DFT results

Calculations on Y8O7(O2)5 in P-1 with r2SCAN+rVV10 yield a bulk modulus of 158 GPa. With r2SCAN+U, we obtain for cubic BaFeO3 a states at Fermi level of 0.171 per eV per atom. Calculations on TlCu12In6Al5S24 in C2 with r2SCANh yield a theoretical band gap with spin-orbit coupling of 1.49 eV, a density of 4.41 g/cm³ and an energy above competing phases of 7 meV/atom. Calculations on the (010) surface of InO(NO3) in Pcca with band alignment in G0W0 (on r2SCAN's bands) yield an ionisation energy by G0W0 of 10.76 eV and an electron affinity by G0W0 at the most stable face of 6.37 eV. With HSE06, we obtain for NaYBi2MgI12 in P312 a theoretical least direct gap of 3.79 eV. With r2SCAN+rVV10, we obtain for CsCuSnS3 in C2/c a density of 4.29 g/cm³, an energy above competing phases of 1 meV/atom and a cohesive energy of 3.72 eV/atom. With r²SCAN, we obtain for Li6SbAs in I41/amd a shear modulus of 30 GPa and a Young's modulus of 71 GPa. Calculations on a Pt2GaAl(102) slab in P21 with r2SCAN+rVV10 yield a surface energy of 1.8 J/m2. Calculations on OsIr in R-3m with r²SCAN yield a formation energy of 0.1 eV/atom. With r2SCAN+rVV10, we obtain for a Nb3W2Si3C(100) slab in C2/m a surface energy of 2.6 J/m2. Calculations on PtAg2 in P-3m1 with r²SCAN yield a formation energy of -0.1 eV/atom. With r2SCAN+U, we obtain for Er8WMo7O24 in P-1 (remark: 4f moments left out) a net magnetic moment of 0.0 μB/atom.